Al8P7As in Cm by GFN1-xTB (tight binding) → Debye temperature derived from elastic moduli 380.9 K
Na6ZnGa2 in R-3m by GGA-PBE → Debye temperature derived from elastic moduli 192.9 K
GaAlSb2 in P-4m2 by GGA-PBEsol → Debye temperature derived from elastic moduli 268.0 K
palladium monosulfide (PdS) in Fm-3m by MACE-MPA-0 (machine-learned potential) → Debye temperature derived from elastic moduli 258.1 K
Ni in Fm-3m by DFT-LDA → Debye temperature derived from elastic moduli 531.3 K; vs experimental value: Debye temperature 375 K (fcc, mean value)
GeSi7 in P-4m2 by r²SCAN → Debye temperature derived from elastic moduli 600.4 K
TaSi4C5 in Cm by GFN1-xTB (tight binding) → Debye temperature derived from elastic moduli 605.4 K
Sc2GeSiO7 in Cm by GGA-PBEsol → Debye temperature derived from elastic moduli 570.9 K
ScInGa2O6 in P-3m1 by GGA-PBE → Debye temperature derived from elastic moduli 542.2 K
K2MgO2 in Immm by GGA-PBEsol → Debye temperature derived from elastic moduli 287.8 K
Sn3Ge3N8 in Imm2 by MACE-MPA-0 (machine-learned potential) → Debye temperature derived from elastic moduli 545.5 K
InGa5Al2Sb8 in Cm by PET-OMat-S+D3(BJ) (machine-learned potential) → Debye temperature derived from elastic moduli 239.8 K
La2FeO4 in Fmmm by MACE-MPA-0 (machine-learned potential) (remark: not the ground state; doubtful) → Debye temperature derived from elastic moduli 350.4 K
InGa3Al2P6 in Cm by GFN1-xTB (tight binding) → Debye temperature derived from elastic moduli 380.0 K
In3Ga2N5 in Cm by PET-OMat-S (machine-learned potential) → Debye temperature derived from elastic moduli 454.0 K
YGaS3 in R3c, under 0.5 GPa pressure by GGA-PBEsol → Debye temperature derived from elastic moduli 292.7 K
MgZnSe2 in R3m by GGA-PBEsol → Debye temperature derived from elastic moduli 249.5 K
MgHgSeTe in Pmm2 by GGA-PBE → Debye temperature derived from elastic moduli 163.6 K
cubic BaSnO3 in Pm-3m by GGA-PBE → Debye temperature derived from elastic moduli 483.9 K; vs experimental value: Debye temperature 497 K (cubic, single crystal, calorimetric)
sodium lanthanum titanate (NaLaTi2O6) in Fm-3m by MACE-MPA-0 (machine-learned potential) → Debye temperature derived from elastic moduli 661.7 K
NbTiN2 in P4/mmm, cell parameters taken from HfTiN2 by GGA-PBEsol → Debye temperature derived from elastic moduli 721.4 K
In5P4Sb in Imm2 by PET-MAD-S 1.6 (machine-learned potential) → Debye temperature derived from elastic moduli 260.9 K
CaMg2Sb2 in P-3m1 by r²SCAN+D4 → Debye temperature derived from elastic moduli 301.3 K
RbMnH3 in Pm-3m by GGA-PBEsol → Debye temperature derived from elastic moduli 420.3 K